First-principles data

* (110) Rb3O4F surface [I4/mmm, no. 139], t_film = 11.4 Å: DFT-LDA surface energy per unit area 0.2 J/m2
* (100) AgZnPS4 surface [I-4, no. 82], t_film = 11.3 Å: DFT (PBEsol) surface energy per unit area 0.3 J/m2
* (100) YFeCrSi2 surface [I-4m2, no. 119], t_film = 7.7 Å: r2SCAN meta-GGA (remark: doubtful) surface energy per unit area 2.0 J/m2
* Ca3Au4Ge2 [C2/m], (110) surface, 8.2 Å film: r2SCAN meta-GGA surface energy per unit area 1.0 J/m2